Simulation summary

1. Al(N(CH3)2)F adsorbed on Al-terminated D023-ZrAl3(110): rev-vdW-DF2 minimum bond length from adsorbed-species aluminum to surface zirconium 2.77 Å, shortest Al_ads–Al_surf distance 2.81 Å, minimum bond length from adsorbed-species nitrogen to surface aluminum 2.01 Å, Al–N bond distance in the adsorbate 1.96 Å, C–N bond distance in the adsorbate 1.48 Å, Al–F bond distance in the adsorbate 1.69 Å